Computed values

At the linear response in r²SCAN level, Na2LiMgB6C6 in P312, trigonal shows an electron-phonon coupling λ of 0.90. At the linear response in r²SCAN level, Ti2MoC2 in C2/m shows an electron-phonon coupling λ of 0.51. According to linear response in r²SCAN, Nb2Ge in Cmce, orthorhombic has an electron-phonon coupling λ of 0.83. According to linear response in r²SCAN, Mg3B4H2 in P-3m1 (spin-orbit: if heavy) has an electron-phonon coupling λ of 0.72. According to linear response in r²SCAN, Tc7Ni in P-6m2, hexagonal (spin-orbit: if heavy) has an electron-phonon coupling λ of 0.99. According to linear response in PBEsol, In2SbTe4 in R-3m, rhombohedral has an electron-phonon coupling λ of 0.49. At the linear response in r²SCAN level, LiNi2H4 in Cmcm, orthorhombic (spin-orbit: if heavy) shows an electron-phonon coupling λ of 0.26. According to linear response in r²SCAN, Hf5VC6 in C2/m, monoclinic has an electron-phonon coupling λ of 0.69. At the linear response in r²SCAN level, V3N in C222_1, orthorhombic (spin-orbit: if heavy) shows an electron-phonon coupling λ of 0.47. According to linear response in r²SCAN, CuBeSi in F-43m, cubic (spin-orbit: if heavy) has an electron-phonon coupling λ of 0.66. According to linear response in r²SCAN, Cu4Ga3Ge in R3, rhombohedral has an electron-phonon coupling λ of 0.72. At the linear response in r²SCAN level, YC in C2/m, monoclinic shows an electron-phonon coupling λ of 0.51.